Si-I, Cd_Si center, total magnetic moment 2 μB for q = 0 and 1 μB for q = -1 | HSE (remark: the spin is unsure) | generalized coordinate change ΔQ, charge states 0/-1 1.63 amu^½ Å | largest atomic displacement between the 0 and -1 charge states 0.09 Å
alpha-Al2O3 (R-3c), interstitial W, net spin 0 μB at charge +6 and 1 μB at charge +5, in a metastable form at charge +5 | r²SCAN (remark: the same atoms are lower as another defect; one charge is never the lowest (negative U); an unsure charge correction; one charge would lose its carrier to a band) | generalized coordinate change ΔQ, charge states +6/+5 1.10 amu^½ Å | largest atomic displacement between the +6 and +5 charge states 0.07 Å
monoclinic HfO₂, nearest-neighbor Hᵢ–Nb_Hf pair, μ_tot(q = +2) = 0 μB, μ_tot(q = +1) = 1 μB, q = +1 in a metastable atomic configuration | HISS (remark: the pair isn't bound at some charges) | generalized coordinate change ΔQ, charge states +2/+1 1.31 amu^½ Å | largest atomic displacement between the +2 and +1 charge states 0.11 Å
wurtzite AlN (P6₃mc), Ir_Al center, total magnetic moment 3 μB for q = -1 and 2 μB for q = -2 | HSE | generalized coordinate change ΔQ, charge states -1/-2 5.06 amu^½ Å | largest atomic displacement between the -1 and -2 charge states 0.34 Å
β-N₄Si₃ (P6₃/m), nearest-neighbor Si_N–Al_Si pair, 3-fold Si-coordinated N site, mean distance 1.73 Å, total magnetic moment 0 μB for q = +2 and 1 μB for q = +1 | HISS (remark: it has rearranged away from the named sites; one charge is never the lowest (negative U)) | generalized coordinate change ΔQ, charge states +2/+1 4.57 amu^½ Å | largest atomic displacement between the +2 and +1 charge states 0.56 Å
4H-CSi, nearest-neighbor Ti_Si–Mg_Si pair, both on k sites of Si, spin moment 2 μB in charge state 0 and 1 μB in charge state -1 | HSE (remark: the spin is unsure) | generalized coordinate change ΔQ, charge states 0/-1 0.72 amu^½ Å | largest atomic displacement between the 0 and -1 charge states 0.06 Å
beta-Ga₂O₃, Rh_Ga center, 6-fold O-coordinated Ga site, mean distance 2.00 Å, total magnetic moment 2 μB for q = +2 and 1 μB for q = +1 | DD-r2SCAN | generalized coordinate change ΔQ, charge states +2/+1 1.51 amu^½ Å | largest atomic displacement between the +2 and +1 charge states 0.08 Å
rutile O₂Ti, Os_Ti center, total magnetic moment 2 μB for q = +2 and 3 μB for q = +1 | HSE (remark: depends on the cell's size) | generalized coordinate change ΔQ, charge states +2/+1 1.74 amu^½ Å | largest atomic displacement between the +2 and +1 charge states 0.09 Å
wurtzite GaN (P63mc), Zn on Ga's site next to a vacancy of N, net spin 1 μB at charge +1 and 0 μB at charge 0 | r²SCAN (remark: one charge is never the lowest (negative U)) | generalized coordinate change ΔQ, charge states +1/0 3.49 amu^½ Å | largest atomic displacement between the +1 and 0 charge states 0.24 Å
zinc blende AsGa, Rhᵢ center, total magnetic moment 1 μB for q = 0 and 0 μB for q = -1 | DD-r2SCAN | generalized coordinate change ΔQ, charge states 0/-1 8.00 amu^½ Å | largest atomic displacement between the 0 and -1 charge states 0.71 Å
HfO₄Zr (Pc), Oᵢ center, total magnetic moment 0 μB for q = 0 and 1 μB for q = -1 | DD-r2SCAN (remark: one charge is never the lowest (negative U)) | generalized coordinate change ΔQ, charge states 0/-1 3.61 amu^½ Å | largest atomic displacement between the 0 and -1 charge states 0.41 Å
rhombohedral AlLaO₃ (R3̄c), N_O center, μ_tot(q = +3) = 0 μB, μ_tot(q = +2) = 1 μB, q = +3 in a metastable atomic configuration | HSE (remark: one charge is never the lowest (negative U)) | generalized coordinate change ΔQ, charge states +3/+2 8.28 amu^½ Å | largest atomic displacement between the +3 and +2 charge states 1.16 Å
alpha-quartz SiO2 (P3221), Ge on Si's site next to a vacancy of O, net spin 1 μB at charge -1 and 0 μB at charge -2 | DD-r2SCAN (remark: the same atoms are lower as another defect) | generalized coordinate change ΔQ, charge states -1/-2 5.25 amu^½ Å | largest atomic displacement between the -1 and -2 charge states 0.58 Å
tetragonal O₃SrTi, Re_Ti center, total magnetic moment 1 μB for q = +2 and 2 μB for q = +1 | HSE (remark: depends on the cell's size; may include a distortion of the host itself) | generalized coordinate change ΔQ, charge states +2/+1 1.55 amu^½ Å | largest atomic displacement between the +2 and +1 charge states 0.09 Å
GaInO₄Zn (P2/m), nearest-neighbor Hᵢ–V_In pair, ordered cation arrangement, at the In site with 6 O nearest neighbours, mean distance 2.19 Å, net magnetization 1 μB in charge state +1 and 0 μB in charge state 0 | DD-r2SCAN (remark: one charge is never the lowest (negative U)) | generalized coordinate change ΔQ, charge states +1/0 3.55 amu^½ Å | largest atomic displacement between the +1 and 0 charge states 0.25 Å
O interstitial near the amorphous HfO₂/amorphous InGa₃Zn₂O₈ interface, in a-InGa₃Zn₂O₈ 1.0 Å from interface 2, nearest neighbours 1 Hf + 1 In + 2 O when q = +2, 2 Hf + 1 In when q = -2 | HSE (remark: one site in one model; the glass itself may hold the carrier; the defect moves or rebonds away from this site; not converged with the cell's size; this method missed its lab check; includes rebonding) | offset ΔQ of the potential energy minima in the configuration coordinate diagram, 0/-2 16.2 amu^½ Å